Formula & Symmetry & System & Functional & Remark & Result \\
\hline
aqueous [HfF₇]³⁻ ion & - & capped trigonal prismatic, singlet & ωB97M-V/SMD//B3LYP-D4 with no outer waters & - & HOMO eigenvalue -10.634 eV; lowest virtual orbital energy ε_L (possibly a diffuse state) 1.189 eV; solvation free energy (continuum model) -1821.9 kJ mol⁻¹; dipole moment in the center-of-mass frame 1.01 D \\
C on Si sites of the (011) twin boundary in the C54 polymorph of TiSi₂ & - & 3.53 solute atoms per nm², axes named a < b < c & r2SCAN meta-GGA & - & closest C-Si approach 1.91 Å; closest C-Ti approach 2.37 Å; Q_Bader of solute C -1.85 e; grain boundary expansion relative to the clean boundary, measured along the boundary normal -0.21 Å \\
gas-phase reaction ZnCl2(AsH3) → ZnCl2 + AsH3 & - & - & r²SCAN-D4//PBE0-D3(BJ) & not checked against measurements & BDE_298 30.8 kJ mol⁻¹ \\
oxidation of the Ga–N bond in the GaN cluster model GaCl₂(H₂O)-NH₂ by H₂O₂ in aqueous solution & - & 3 additional explicit water molecules, 1 M etchant, stepwise oxidation & ωB97M-V/SMD//B3LYP-D4 & this method missed its lab check; probably too high, as this functional overestimates saddles with a long O-O bond; the metal has fewer neighbors than in many solids, so may react far more easily than its film; the metal may hold too few waters; ωB97M-V's barriers on metals are below measured ones & gas-phase electronic contribution to ΔG‡ at 25 °C 12.3 kJ mol⁻¹; ΔΔG‡_solv (continuum model, 25 °C) 100.1 kJ mol⁻¹; ΔZPE term of the free-energy barrier ΔG‡ at 25 °C -1.1 kJ mol⁻¹; thermal enthalpy component of the free energy barrier at 25 °C -0.2 kJ mol⁻¹; contribution of the entropy of activation to ΔG‡ at 25 °C (−TΔS‡) 54.4 kJ mol⁻¹ \\
a regular Ga-O bond near the interface of amorphous HfO2 on amorphous InGaZnO4 & - & 1.4 Å into the amorphous InGaZnO4 from interface 1, total charge 0, reaction: among the atoms of Ga-O + HF, a step that breaks Ga-O, In-O, In-O, In-O, In-F, In-O, In-O, Zn-O, Zn-O, O-Hf, O-Hf and Hf-O and forms Ga-F, Ga-O, Ga-O, Ga-O, In-O, In-O, In-O, In-O, Zn-O, O-Hf, Hf-O, Hf-O and Hf-H & HISS & one path at one site in one model; may include a change elsewhere in the stack; not checked against measurements & energy of the final state relative to the initial state 1.24 eV \\
isolated neutral Mg–Mo atom pair & - & lowest electronic state found, relative to the separated-atom limit & scalar-relativistic LDA & not checked against measurements & interaction energy ΔE_int at 0.2 Å 9393.2 eV; interaction energy ΔE_int at 0.25 Å 5782.0 eV; interaction energy ΔE_int at 0.3 Å 3762.7 eV; interaction energy ΔE_int at 0.35 Å 2581.6 eV; interaction energy ΔE_int at 0.4 Å 1851.7 eV; interaction energy ΔE_int at 0.45 Å 1362.3 eV \\
a-Ga-Zn-O (cation ratio Ga:Zn = 1:5) & - & Zn atom (bonded to 4 O at 1.95 to 2.03 Å), pristine, quenched model 2 & LAK on r²SCAN geometries & such values missed their lab check; a learned potential made the glass & ⁶⁷Zn quadrupolar coupling constant C_Q -12.1 MHz \\
gaseous Ga(acac)2⁻ & - & singlet, rearranged, anion of: bis(acetylacetonato)gallium & PBE0-D3(BJ)//ωB97X-D3(BJ) & - & E(triplet) − E(singlet) 0.59 eV \\
clean Ge(001)-2x1 with its in-plane lattice constant changed by −3.0% & - & reaction PH3(g) → PH2* + H* (dissociative adsorption) at the two atoms of one dimer (bare Ge and bare Ge), 2.41 nm² supercell & transition-state theory on r²SCAN+rVV10 & this method missed its lab check on barriers & log10 of the rate in s⁻¹ per unoccupied site for gas-phase reactant at 1 Torr crossing the barrier at 300 °C 3.1; log10 of the rate in s⁻¹ per unoccupied site for gas-phase reactant at 1 Torr crossing the barrier at 400 °C 3.0; log10 of the rate in s⁻¹ per unoccupied site for gas-phase reactant at 1 Torr crossing the barrier at 500 °C 2.9; log₁₀ of the first-order rate constant for reaction from the adsorbed state, in s⁻¹, at 300 °C 4.9; log₁₀ of the first-order rate constant for reaction from the adsorbed state, in s⁻¹, at 400 °C 6.0; log₁₀ of the first-order rate constant for reaction from the adsorbed state, in s⁻¹, at 500 °C 6.9 \\
bulk SnO2 & P42/mnm & etch reaction SnO2(s) + 4 CH3OH(g) → Sn(OCH3)4(g) + 2 H2O(g) & ωB97M-V//r²SCAN+rVV10 & only r2SCAN+rVV10 has a lab check's verdict & energy change of the overall reaction per etched atom 2.17 eV \\
gaseous P(O)H & - & name: hydridooxophosphorus & r²SCAN-D4//ωB97X-D3(BJ) & not checked against measurements & vertical IP 10.15 eV; adiabatic ionisation energy 10.10 eV; electron affinity (vertical) 1.13 eV; adiabatic EA 1.28 eV; VDE (anion) 1.33 eV \\
gaseous MgCl(SH) & - & name: chloro(sulfanyl)magnesium & binary-encounter-Bethe (BEB) theory on Hartree-Fock orbitals with an ωB97M-V threshold & not checked against measurements & peak total electron-impact ionisation cross-section 9.94 Å²; electron energy at the ionization cross section maximum 60 eV \\